Computed values

- MoMnFeAl in P4mm: MS2 mean density of states in a window of roughly ±0.2 eV centred on E_F 0.406 states/eV per atom, avg. Fermi velocity v_F 2.737 10⁵ m/s
- Co4Si in I4/m, -1.5% uniaxial strain along [001]: r2SCAN mean density of states in a window of roughly ±0.2 eV centred on E_F 0.737 states/eV per atom, spin polarization near E_F -53.79 %, maximum site-projected spin moment 1.666 Bohr magnetons, strain-induced change in total energy 1.204 meV/atom, uniaxial normal stress (compression negative) -2.142 GPa